Q: What does DFT-r2SCAN give for P substituting for Cu at the coincidence interface of Al-terminated θ-CuAl2(001) with Ti(0001) (most stable site, solute coverage 1 per 1.08 nm², surface-cell ratio 3:15, rotation angle 15°, Ti strain 0.1% and -3.6%) (remark: an idealized interface, with no sites tried inside the Ti; the partner has distorted; the host has moments that may be an artifact; the interface was relaxed in a higher electronic state)?
A: The shortest P-Ti distance from the solute is 2.41 angstrom, the shortest P-Al distance from the solute is 2.52 angstrom, the shortest P-Cu distance from the solute is 2.93 angstrom and the Voronoi polyhedral volume of the P solute atom is 15.5 Å^3.